Calculated properties

PET-OMAD-S (machine-learned potential) gives trigonal Nb3TiB2Sn2 [#156] (remark: without LO-TO splitting) a highest Γ-point phonon frequency of 645 cm⁻¹.
r²SCAN gives monoclinic Pt3Ni5Ge3Si5 [#8] (external pressure of 9 GPa) a volume of 13.0 Å³ per atom.
SCAN0 predicts that monoclinic BaScAgSe3 [#11] (+1.6% equibiaxial strain in (001)) has a calculated VBM–CBM gap of 2.47 eV.
SevenNet-l3i5 (machine-learned potential) gives cubic Pd3Ga7 [#229] an E_form of -0.45 eV/atom.
SevenNet-0 (machine-learned potential) predicts that monoclinic Zr8Co2N [#12] (remark: without LO-TO splitting) has a highest Γ-point phonon frequency of 474 cm⁻¹.
MACE-MPA-0 (machine-learned potential) predicts that rhombohedral Cd7ZnSeTe7 [#160] (+2% equibiaxial strain in (0001)) has a volume of 36.0 Å³ per atom.
HSE predicts that cubic Cs2GeF6 (cesium hexafluorogermanate) [#225] has a calculated VBM–CBM gap of 8.75 eV.
r²SCAN gives orthorhombic Sn3GeO8 [#71] (-2.4% biaxial strain in (001), no Poisson relaxation) a threshold energy for strong absorption (10 per micrometer) of 4.591 eV, a reflectance at 589 nm of 10.73 %, an optical constant n at 589 nm of 1.975, an optical extinction coefficient at a wavelength of 589 nm of 0.000, an optical constant n at 193 nm of 2.196 and an optical extinction coefficient at a wavelength of 193 nm of 0.309.
ωB97X gives rhombohedral B7P3As2Sb2 [#160] (remark: doubtful: the k-mesh, or the interpolation on it, may be too coarse) a calculated VBM–CBM gap of 9.70 eV.
rev-vdW-DF2 gives tetragonal V5CrRu4 [#123] an E_form of -0.23 eV/atom.
r²SCAN gives trigonal Zr3TiC2Pb2 [#156] a D_calc of 8.807 g/cm3, a mean NN distance of 2.477 Å, an a of 3.362 Å, a length of lattice vector c of 14.64 Å and an average Pb-site bond length (12 nearest neighbors) of 3.253 Å.
MS2 gives monoclinic Ga6NPAs4 [#6] a density of states within about 0.4 eV of the Fermi energy of 0.025 states/eV per atom.
HSE gives tetragonal MgCdSnPbS4 [#82] a D_calc of 4.212 g/cm3, a mean NN distance of 2.576 Å, an a of 6.048 Å, a length of lattice vector c of 12.74 Å and an average Pb-site bond length (4 nearest neighbors) of 2.843 Å.
PBEsol+DMFT predicts that tetragonal Y3MnO [#127] has a largest long-lived d-shell local moment in the paramagnetic state of 3.544 μ_B and a largest instantaneous d-shell moment m_inst of 3.684 μ_B.
GGA-PBEsol gives cubic IrSn2 [#225] (-0.8% equibiaxial strain in (001)) a density of states within about 0.2 eV of the Fermi energy of 0.424 states/eV per atom, a Fermi-surface average of vF of 7.659 10⁵ m/s, a strain energy Es of 1.485 meV/atom and a mean in-plane normal stress in the tension-positive convention of -1.333 GPa.
GGA-PBEsol gives trigonal CsYCdCl6 [#149] an E_form of -1.90 eV/atom.
r2SCAN+D3(BJ) gives AsSe [P21/c] a harmonic mean of the directional hole effective masses of 0.808 m_e.
MACE-MPA-0 (machine-learned potential) predicts that Ta6FeC3S6 [C2/m] has a volume of 14.6 Å³ per atom.
r2SCAN-L predicts that trigonal Li2TiI6 [#162] has a harmonic mean of the directional hole effective masses of 0.707 m_e.
r²SCAN predicts that rhombohedral SbScO3 [#160] has a calculated smallest valence-to-conduction band gap at the same k-point of 3.989 eV.
GW (G0W0@r2SCAN) predicts that trigonal LaScAl2O6 [#164] has a threshold energy for strong absorption (10 per micrometer) of 5.856 eV, a reflectance at 589 nm of 9.637 %, an optical constant n at 589 nm of 1.900, an optical extinction coefficient at a wavelength of 589 nm of 0.000, an optical constant n at 193 nm of 2.482 and an optical extinction coefficient at a wavelength of 193 nm of 0.209.
HSE predicts that InSb [Pmna] has a calculated VBM–CBM gap of 0.00 eV. Experiment gives InSb (ZnS type, F-43m) a band gap of 0.17 eV (298 K).
r²SCAN predicts that LaNiRhSn2 [P4/nmm] (-4.5% biaxial strain in the (001) plane) (remark: doubtful) has a density of states within about 0.2 eV of the Fermi energy of 0.496 states/eV per atom.
LAK predicts that rhombohedral Pd2Te3 [#148] (remark: doubtful: it includes the strain energy of another functional's geometry) has an E_form of -0.23 eV/atom.
GGA-PBEsol predicts that cubic VMnFeGa [#215] has a D_calc of 8.365 g/cm3, a mean NN distance of 2.453 Å and an a of 5.685 Å.
PBEsol+DMFT predicts that rhombohedral FeTlO3 [#148] (shear strain of +1.5% between the [1-100] and [11-20] directions) has a largest long-lived d-shell local moment in the paramagnetic state of 2.825 μ_B and a largest instantaneous d-shell moment m_inst of 3.095 μ_B.
MACE-MPA-0 (machine-learned potential) predicts that tetragonal Ni3Pd [#139] has an elastic tensor component C44 of 116.2 GPa, a Poisson's ratio νH in the Hill approximation of 0.307, a longitudinal wave speed cL in a polycrystal of 5.636 km s⁻¹, a transverse sound velocity vt of the polycrystalline aggregate of 2.973 km s⁻¹ and a θD^el of 430.8 K.
HSE gives YRh2InGe [P4/nmm] a density of states within about 0.2 eV of the Fermi energy of 0.416 states/eV per atom.
r²SCAN predicts that monoclinic Hg5S2Se2Te [#12] (at the lattice parameters of Pb5S2Se2Te) (remark: doubtful: a control may not isolate what it is meant to, or may not be quite as described) has a mean NN distance of 2.629 Å.
r²SCAN predicts that TiVO4 [I41md] (-1% uniaxial strain along [100]) has a maximum local spin moment of 1.040 μ_B and a longitudinal stress in uniaxial tension (+) or compression (−) of -2.397 GPa.
r2SCAN+D3(BJ) gives C20H12N4S4 [C2/c] (at 3 GPa) (remark: without LO-TO splitting) a highest Γ-point phonon frequency of 3281 cm⁻¹.
PET-OMat-S (machine-learned potential) gives tetragonal AgBSe2 [#122] (remark: without LO-TO splitting) a highest Γ-point phonon frequency of 554 cm⁻¹.